Calculated properties

With PBEsol on r2SCAN geometries, we obtain for glide on (11-22) with slip vector 1/3[-1-123] in Cd (P6_3/mmc) (remark: not checked against measurements) an unstable stacking fault energy γ_usf with relaxation only normal to the slip plane of 474 mJ/m². With PBEsol on r2SCAN geometries, we obtain for glide on (001) with slip vector 1/2[110] in CTa (Fm-3m) (remark: not checked against measurements) an unstable stacking fault energy γ_usf with relaxation only normal to the slip plane of 2523 mJ/m². Calculations on glide by [1-10] on the (112) slip plane of NbP (I4_1md) (between atomic planes 1.82 Å apart) with LDA on r2SCAN geometries (remark: not checked against measurements) yield an unstable stacking fault energy γ_usf with relaxation only normal to the slip plane of 3029 mJ/m². With LDA on r2SCAN geometries, we obtain for slip by [0001] on (11-20) in HfB2 (P6/mmm) (between atomic planes 1.57 Å apart) (remark: not checked against measurements) an unstable stacking fault energy γ_usf with relaxation only normal to the slip plane of 3902 mJ/m². With r²SCAN, we obtain for slip by [010] on (001) in NbAs (I41md) (between atomic planes 1.97 Å apart) (remark: not checked against measurements) an unstable stacking fault energy γ_usf with relaxation only normal to the slip plane of 1941 mJ/m², a normalized displacement at the GSFE curve maximum, with atoms relaxed only normal to the fault plane of 0.5 and an ideal shear strength (atoms relaxed only normal to the slip plane) of 18.58 GPa. With LDA on r2SCAN geometries, we obtain for glide on (10-10) with slip vector 1/3[-12-10] in Hf (P6_3/mmc) (under 2% tensile biaxial strain in the plane) (remark: not checked against measurements) an unstable stacking-fault energy, also relaxed sideways of 413 mJ/m². Calculations on glide on (001) with slip vector 1/2[110] in CSi (F-43m) (between atomic planes 1.09 Å apart) with PBEsol on r2SCAN geometries (remark: not checked against measurements) yield an unstable stacking fault energy γ_usf with relaxation only normal to the slip plane of 6811 mJ/m². Calculations on glide by [100] on the (011) slip plane of Si2W (I4/mmm) (between atomic planes 0.98 Å apart) with PBEsol on r2SCAN geometries (remark: not checked against measurements) yield an unstable stacking fault energy γ_usf with relaxation only normal to the slip plane of 2174 mJ/m². Calculations on glide on (111) with slip vector 1/2[1-10] in CoSi2 (Fm-3m) (between atomic planes 1.53 Å apart) with PBEsol on r2SCAN geometries (remark: not checked against measurements) yield an unstable stacking fault energy γ_usf with relaxation only normal to the slip plane of 1857 mJ/m². Calculations on slip by 1/3[1-100] on (0001) in Y (P63/mmc) with LDA on r2SCAN geometries (remark: not checked against measurements) yield an unstable stacking fault energy γ_usf with relaxation only normal to the slip plane of 144 mJ/m² and a γ-surface energy at the full slip vector, atoms relaxed only perpendicular to the slip plane of 27.2 mJ/m². Calculations on glide on (10-10) with slip vector 1/3[-12-10] in InP (P6_3mc) (between atomic planes 2.41 Å apart) with r²SCAN (remark: not checked against measurements) yield an unstable stacking-fault energy, also relaxed sideways of 961 mJ/m² and a normalized displacement at the GSFE curve maximum, with sideways relaxation also allowed of 0.5. With LDA on r2SCAN geometries, we obtain for glide on (111) with slip vector 1/6[11-2] in CdTe (F-43m) (in the glide set, with 10×10²⁰ free holes per cm³) (remark: not checked against measurements) an unstable stacking fault energy γ_usf with relaxation only normal to the slip plane of 526 mJ/m² and a γ-surface energy at the full slip vector, atoms relaxed only perpendicular to the slip plane of 15.4 mJ/m². With r²SCAN, we obtain for glide by [001] on the (110) slip plane of AlCo (Pm-3m) (remark: not checked against measurements) an unstable stacking fault energy γ_usf with relaxation only normal to the slip plane of 2238 mJ/m², a normalized displacement at the GSFE curve maximum, with atoms relaxed only normal to the fault plane of 0.5 and an ideal shear strength (atoms relaxed only normal to the slip plane) of 24.89 GPa. With RPBE on r2SCAN geometries, we obtain for glide on (111) with slip vector 1/6[11-2] in Ir (Fm-3m) (under 3% compressive strain along the plane's normal, counting the work against that constant stress) (remark: not checked against measurements) an unstable stacking fault energy γ_usf with relaxation only normal to the slip plane of 801 mJ/m² and a γ-surface energy at the full slip vector, atoms relaxed only perpendicular to the slip plane of 352 mJ/m². With r²SCAN, we obtain for slip by 1/2[1-10] on (111) in GaAs (F-43m) (in the shuffle set, with 2×10²⁰ free electrons per cm³) (remark: not checked against measurements) an unstable stacking-fault energy, also relaxed sideways of 1178 mJ/m² and a normalized displacement at the GSFE curve maximum, with sideways relaxation also allowed of 0.5. Calculations on glide on (10-10) with slip vector 1/3[-12-10] in Os (P6_3/mmc) (under 2% compressive biaxial strain in the plane) with r²SCAN (remark: not checked against measurements) yield an unstable stacking fault energy γ_usf with relaxation only normal to the slip plane of 1373 mJ/m², a normalized displacement at the GSFE curve maximum, with atoms relaxed only normal to the fault plane of 0.38 and an ideal shear strength (atoms relaxed only normal to the slip plane) of 22.30 GPa. With PBEsol on r2SCAN geometries, we obtain for slip by [010] on (001) in PdGe (Pnma) (between atomic planes 0.98 Å apart, axes b < a < c) (remark: not checked against measurements) an unstable stacking fault energy γ_usf with relaxation only normal to the slip plane of 1220 mJ/m². Calculations on slip by 1/2[1-10] on (111) in InAs (F-43m) (in the shuffle set, under 2% tensile biaxial strain in the plane) with LDA on r2SCAN geometries (remark: not checked against measurements) yield an unstable stacking-fault energy, also relaxed sideways of 733 mJ/m². With HSE06 on r2SCAN geometries, we obtain for glide on (111) with slip vector 1/6[-1-12] in MgO (Fm-3m) (remark: not checked against measurements) an unstable stacking fault energy γ_usf with relaxation only normal to the slip plane of 1672 mJ/m² and a γ-surface energy at the full slip vector, atoms relaxed only perpendicular to the slip plane of 1671 mJ/m². Calculations on glide on (110) with slip vector 1/2[1-10] in BN (F-43m) with HSE06 on r2SCAN geometries (remark: not checked against measurements; the true top may lie between two points) yield an unstable stacking-fault energy, also relaxed sideways of 6006 mJ/m². With r²SCAN, we obtain for glide on (111) with slip vector 1/2[1-10] in Si (Fd-3m) (in the shuffle set, with 10×10²⁰ free electrons per cm³) (remark: not checked against measurements) an unstable stacking fault energy γ_usf with relaxation only normal to the slip plane of 1580 mJ/m², a normalized displacement at the GSFE curve maximum, with atoms relaxed only normal to the fault plane of 0.5 and an ideal shear strength (atoms relaxed only normal to the slip plane) of 13.04 GPa. Calculations on glide on (0001) with slip vector 1/3[2-1-10] in GaP (P6_3mc) (in the shuffle set) with r²SCAN (remark: not checked against measurements) yield an unstable stacking-fault energy, also relaxed sideways of 1496 mJ/m² and a normalized displacement at the GSFE curve maximum, with sideways relaxation also allowed of 0.5. Calculations on glide on (0001) with slip vector 1/3[1-100] in OZn (P6_3mc) (in the glide set) with HSE06 on r2SCAN geometries (remark: not checked against measurements) yield an unstable stacking fault energy γ_usf with relaxation only normal to the slip plane of 1020 mJ/m² and a γ-surface energy at the full slip vector, atoms relaxed only perpendicular to the slip plane of 82.3 mJ/m². Calculations on glide on (110) with slip vector 1/2[1-11] in AlNi (Pm-3m) (under 3% compressive strain along the plane's normal, counting the work against that constant stress) with PBEsol on r2SCAN geometries (remark: not checked against measurements) yield an unstable stacking-fault energy, also relaxed sideways of 915 mJ/m². With PBEsol on r2SCAN geometries, we obtain for glide on (111) with slip vector 1/2[1-10] in AlSb (F-43m) (in the shuffle set, with 2×10²⁰ free electrons per cm³) (remark: not checked against measurements) an unstable stacking-fault energy, also relaxed sideways of 677 mJ/m². Calculations on glide on (11-22) with slip vector 1/3[-1-123] in Mg (P6_3/mmc) with LDA on r2SCAN geometries (remark: not checked against measurements) yield an unstable stacking-fault energy, also relaxed sideways of 406 mJ/m². Calculations on glide on (111) with slip vector 1/2[1-10] in GaN (F-43m) (in the shuffle set) with HSE06 on r2SCAN geometries (remark: not checked against measurements) yield an unstable stacking fault energy γ_usf with relaxation only normal to the slip plane of 2586 mJ/m². Calculations on slip by 1/6[11-2] on (111) in Au (Fm-3m) (under 2% tensile biaxial strain in the plane) with RPBE on r2SCAN geometries (remark: not checked against measurements) yield an unstable stacking fault energy γ_usf with relaxation only normal to the slip plane of 106 mJ/m² and a γ-surface energy at the full slip vector, atoms relaxed only perpendicular to the slip plane of 53.9 mJ/m². Calculations on slip by [100] on (001) in TiSi2 (Cmcm) (between atomic planes 1.78 Å apart, axes a < c < b) with PBEsol on r2SCAN geometries (remark: not checked against measurements) yield an unstable stacking fault energy γ_usf with relaxation only normal to the slip plane of 1984 mJ/m². With RPBE on r2SCAN geometries, we obtain for glide on (10-10) with slip vector 1/3[-12-10] in Re (P6_3/mmc) (under 3% tensile strain along the plane's normal, counting the work against that constant stress) (remark: not checked against measurements) an unstable stacking fault energy γ_usf with relaxation only normal to the slip plane of 607 mJ/m². With PBEsol on r2SCAN geometries, we obtain for glide on (111) with slip vector 1/6[-1-12] in CZr (Fm-3m) (remark: not checked against measurements; this path leads to another fault) an unstable stacking-fault energy, also relaxed sideways of 2768 mJ/m². With PBEsol on r2SCAN geometries, we obtain for glide on (001) with slip vector 1/2[110] in Ru (Fm-3m) (remark: not checked against measurements) an unstable stacking fault energy γ_usf with relaxation only normal to the slip plane of 1445 mJ/m².